Computed values

gaseous WCl5(NEt2)⁻, doublet, anion of: pentachloro(diethylamido)tungsten by ωB97X-D3(BJ) → Hirshfeld charge on the W atom 0.48 e, least positive Hirshfeld charge on one Cl atom -0.35 e, most positive Hirshfeld charge on one Cl atom -0.23 e, Hirshfeld charge on the diethylamido ligand -0.19 e, Hirshfeld spin population on the W atom 0.82, lowest Hirshfeld spin population on one Cl atom 0.04
gaseous W(CO)5(py), name: pentacarbonyl(pyridine)tungsten by ωB97X-D3(BJ) → Hirshfeld charge on the W atom 0.02 e, least positive Hirshfeld charge on one carbonyl ligand -0.12 e, most positive Hirshfeld charge on one carbonyl ligand -0.04 e, Hirshfeld charge on the pyridine ligand 0.26 e